We ran r²SCAN on a neutral Au-on-Zr antisite in Zr4AuGa in P4/mcc (24-atom cell, from the pure elements) and found that its energy of formation is 0.12 eV. When a neutral Ge-on-Sn antisite (site 2 of 2) in Sn2GeS3Se3 in P3m1 (36-atom cell, from the pure elements) is calculated with optB86b-vdW (remark: doubtful: it includes the strain energy of another functional's geometry), the energy of formation is 0.66 eV. When neutral V_Zn in Ag2ZnGeTe4 in I-42m (32-atom simulation cell, with respect to the elemental phases) is calculated with r²SCAN, the energy of formation is 1.60 eV. When a neutral H interstitial in PdTe4 in P-1 (30-atom cell, Pd-rich) is calculated with r2SCAN+D3(BJ) (remark: doubtful: it includes the strain energy of another functional's geometry), the energy of formation is 0.31 eV. We ran r²SCAN on a neutral Mn vacancy in MnHfAs2 in P-3m1 (32-atom cell, from the pure elements) and found that its energy of formation is 1.30 eV. We ran r²SCAN on a neutral Pd vacancy (site 4 of 5) in ScNbPd14 in P4/mmm (32-atom cell, from the pure elements) and found that its energy of formation is 1.50 eV. When neutral Hg_Se (site 5 of 7) in Cd5Hg2Se7 in P1 (28-atom simulation cell, with respect to the elemental phases) is calculated with HSE06 (remark: doubtful: it includes the strain energy of another functional's geometry), the energy of formation is 3.47 eV. We ran optPBE-vdW on neutral H_i in Sc4Pt3Ag in R-3m (32-atom simulation cell, with respect to the elemental phases) (remark: doubtful: it includes the strain energy of another functional's geometry) and found that its energy of formation is 0.22 eV.